First-principles data

ordered In0.5Ga0.5N, slab model of the (100) surface, about 8 Å thick ({11-20} on the underlying hexagonal axes), with Y for the outermost In; DFT-PBEsol; average nearest-neighbor distance: 1.974 Å; geometric thickness (center to center of the outermost atoms): 7.056 Å; first-neighbor distance from a substitutional site to the film's host atoms: 2.149 Å
NiAgCu2 (space group I4/mmm), (100) surface, 7.5 Å film; DFT-r2SCAN; average nearest-neighbor distance: 2.512 Å; film thickness t from the outermost nuclear positions: 5.963 Å; shortest interatomic distance d_min: 2.452 Å
Hg2MgSe5Zn2 (space group I-4m2), (1 0 0) slab, 8.3 Å film; DFT-HSE06; average nearest-neighbor distance: 2.496 Å; film thickness t from the outermost nuclear positions: 7.004 Å; shortest interatomic distance d_min: 2.410 Å
BaFLaS2 (space group P4/nmm), (1 0 0) slab, 4.2 Å film; DFT-r2SCAN; average nearest-neighbor distance: 2.616 Å; film thickness t from the outermost nuclear positions: 3.688 Å; shortest interatomic distance d_min: 2.562 Å
Sn3Pt2S10 (space group C2/m), sheet, 1 layer; r2SCAN+D3(BJ); average nearest-neighbor distance: 2.466 Å; geometric thickness (center to center of the outermost atoms): 2.972 Å; a-axis lattice constant: 3.609 Å; lattice parameter b: 31.08 Å
Bi2Ni3Te2 (space group C2/m), (0 0 1) slab, 11.5 Å film; DFT-r2SCAN; average nearest-neighbor distance: 2.580 Å; film thickness t from the outermost nuclear positions: 9.207 Å; shortest interatomic distance d_min: 2.441 Å
AuCoK2O4 (space group Amm2), (0 1 0) slab, 4.4 Å film; DFT-HSE06; average nearest-neighbor distance: 2.020 Å; film thickness t from the outermost nuclear positions: 2.505 Å; shortest interatomic distance d_min: 1.813 Å
Cu2GaZr (space group Fm-3m), (1 1 0) slab, 8.7 Å film; DFT-r2SCAN; average nearest-neighbor distance: 2.655 Å; film thickness t from the outermost nuclear positions: 6.770 Å; shortest interatomic distance d_min: 2.644 Å
Na2ThAg2Se4 (space group C2/m), (001) surface, 13.9 Å film; DFT-HSE06; average nearest-neighbor distance: 2.768 Å; film thickness t from the outermost nuclear positions: 11.81 Å; shortest interatomic distance d_min: 2.604 Å
IrPt2Sn4 (space group R-3m), (11-20) slab, 10.6 Å film; DFT-r2SCAN; average nearest-neighbor distance: 2.647 Å; film thickness t from the outermost nuclear positions: 8.987 Å; shortest interatomic distance d_min: 2.599 Å
AlCo2Zr (space group Fm-3m), (1 1 0) slab, 4.2 Å film; DFT-PBEsol; average nearest-neighbor distance: 2.410 Å; film thickness t from the outermost nuclear positions: 2.357 Å; shortest interatomic distance d_min: 2.388 Å
SrMnPdAs2 (space group I-4m2), (100) surface, 8.3 Å film; DFT-PBEsol; average nearest-neighbor distance: 2.540 Å; film thickness t from the outermost nuclear positions: 7.498 Å; shortest interatomic distance d_min: 2.341 Å
ordered CdSe0.5Te0.5 (space group Pmc2_1), (0 1 0) slab, 7.7 Å film; DFT-HSE06; average nearest-neighbor distance: 2.690 Å; film thickness t from the outermost nuclear positions: 5.725 Å; shortest interatomic distance d_min: 2.654 Å
Mg2Se3TeZn2 (space group Cm), (0 1 0) slab, 6.3 Å film; DFT-HSE06; average nearest-neighbor distance: 2.481 Å; film thickness t from the outermost nuclear positions: 4.743 Å; shortest interatomic distance d_min: 2.381 Å
Ni2Si2Y3 (space group Immm), (1 0 0) slab, 8.0 Å film; DFT-r2SCAN; average nearest-neighbor distance: 2.527 Å; film thickness t from the outermost nuclear positions: 6.108 Å; shortest interatomic distance d_min: 2.235 Å
Ba4PSn (space group P4/mmm), (1 0 1) slab, 9.1 Å film; DFT-r2SCAN; average nearest-neighbor distance: 3.387 Å; film thickness t from the outermost nuclear positions: 7.271 Å; shortest interatomic distance d_min: 3.312 Å
BeCd3S4 (space group I-42m), (1 0 0) slab, 8.4 Å film; DFT-HSE06; average nearest-neighbor distance: 2.236 Å; film thickness t from the outermost nuclear positions: 8.677 Å; shortest interatomic distance d_min: 2.029 Å
CoPt2 (space group I4/mmm), (1 0 0) slab, 4.0 Å film; DFT-r2SCAN; average nearest-neighbor distance: 2.524 Å; film thickness t from the outermost nuclear positions: 2.625 Å; shortest interatomic distance d_min: 2.285 Å
InNi4Sn6 (space group I-42m), (0 0 1) slab, 14.1 Å film; DFT-r2SCAN; average nearest-neighbor distance: 2.600 Å; film thickness t from the outermost nuclear positions: 13.58 Å; shortest interatomic distance d_min: 2.451 Å
PrSn2 (space group Cmmm), (100) surface, 4.5 Å film; DFT-PBEsol; average nearest-neighbor distance: 3.163 Å; film thickness t from the outermost nuclear positions: 2.732 Å; shortest interatomic distance d_min: 3.036 Å
Pt2W (space group Immm), (0 1 0) slab, 3.9 Å film; DFT-r2SCAN; average nearest-neighbor distance: 2.674 Å; film thickness t from the outermost nuclear positions: 2.741 Å; shortest interatomic distance d_min: 2.674 Å
Ag2Cu7 (space group P-31m), (11-20) slab, 4.6 Å film; DFT-r2SCAN; average nearest-neighbor distance: 2.471 Å; film thickness t from the outermost nuclear positions: 3.305 Å; shortest interatomic distance d_min: 2.423 Å
Cl6HfRb2, slab model of the (10-11) surface, about 12 Å thick ({111} on the underlying cubic axes), with Cs for the outermost Rb; DFT-PBEsol; average nearest-neighbor distance: 2.681 Å; geometric thickness (center to center of the outermost atoms): 8.644 Å; first-neighbor distance from a substitutional site to the film's host atoms: 3.523 Å
Heusler ScPd2Al (space group Fm-3m), (110) surface, 4.5 Å film; DFT-r2SCAN; average nearest-neighbor distance: 2.597 Å; film thickness t from the outermost nuclear positions: 2.474 Å; shortest interatomic distance d_min: 2.588 Å
MoO2, slab model of the (111) surface, about 8 Å thick, with Se for the outermost O; DFT-PBEsol; average nearest-neighbor distance: 2.190 Å; geometric thickness (center to center of the outermost atoms): 8.811 Å; first-neighbor distance from a substitutional site to the film's host atoms: 2.598 Å
Co6NiPd (space group P3m1), (11-20) slab, 6.3 Å film; DFT-r2SCAN; average nearest-neighbor distance: 2.395 Å; film thickness t from the outermost nuclear positions: 5.727 Å; shortest interatomic distance d_min: 2.344 Å
PtS2 (space group Fd-3m), (001) surface, 5.0 Å film; DFT-r2SCAN; average nearest-neighbor distance: 2.327 Å; film thickness t from the outermost nuclear positions: 2.582 Å; shortest interatomic distance d_min: 2.304 Å
IrPt2 (space group P-3m1), (10-10) slab, 7.2 Å film; DFT-r2SCAN; average nearest-neighbor distance: 2.639 Å; film thickness t from the outermost nuclear positions: 6.136 Å; shortest interatomic distance d_min: 2.631 Å
CsKNa2Te2 (space group P-3m1), (11-20) slab, 10.7 Å film; DFT-HSE06; average nearest-neighbor distance: 3.257 Å; film thickness t from the outermost nuclear positions: 8.150 Å; shortest interatomic distance d_min: 3.009 Å
Ti5Zn4Al (space group P4/mmm), (110) surface, 7.9 Å film; DFT-PBEsol; average nearest-neighbor distance: 2.704 Å; film thickness t from the outermost nuclear positions: 6.041 Å; shortest interatomic distance d_min: 2.675 Å
AsClSe (space group P3m1), two-dimensional (2D) nanosheet, 1 layer; r2SCAN+D3(BJ); average nearest-neighbor distance: 2.622 Å; geometric thickness (center to center of the outermost atoms): 3.089 Å; a-axis lattice constant: 3.703 Å
SbTaTi2 (space group P4/mmm), (1 1 0) slab, 7.3 Å film; DFT-r2SCAN; average nearest-neighbor distance: 2.785 Å; film thickness t from the outermost nuclear positions: 5.654 Å; shortest interatomic distance d_min: 2.729 Å